{"compound": "otherwise H-covered Si(001)-2×1", "system": "band of the symmetric Si-H stretch of SiH2 bonded to Cl and Ge (one mode per cell) at the reacting site after the step SiH2Cl2(g) → SiH2Cl* + Cl* (at the two atoms of one dimer (bare Si and bare Ge)), 2.4 nm² cell", "method": "DFT (PBEsol)", "remark": "the product may have lower forms", "harmonic vibrational frequency [cm⁻¹]": 2129}